crystal & system & theory & remark & transition-state energy relative to the separately adsorbed reactants [eV] \\
\hline
reaction Ru(CH3)Cp(CO)2* + O* → Ru(cyclo[CCHCHCHCH])(CH3)(CO)2* + OH* on Ru(0001) precovered with 10.1 O per nm² & surface cell area 1.59 nm² & r2SCAN+rVV10//rev-vdW-DF2 & the same calculation in rev-vdW-DF2 missed its lab check on clean surfaces' barriers & 1.69 \\
step BH₃* + Cl* → BH₂* + HCl* on Ir(111) with a preadsorbed Cl coverage of 7.8 nm⁻² & surface cell area 1.03 nm² & RPBE//rev-vdW-DF2 & the layer rearranges into a higher form than its reference, and a lower one may exist; the search may have missed a lower arrangement of the layer; further bonds break past the saddle & 0.93 \\